Calculated properties

formula; symmetry; method; result
NaGdGe₃₈Se₈S₃₂; P1; r²SCAN; "calculated density 4.04 g/cc; energy relative to competing phases 96 meV per atom; E_coh 3.62 eV atom⁻¹"
Mg₁₂O₁₁(O₂); Cmme; HSE06; calculated band gap 4.7 eV
LaCdON; R3̄m; r²SCAN; bulk modulus 120 GPa
Ca₇ZnMn₈Te₈O₄₈; P312; r2SCAN+U; V/N 12 A^3/atom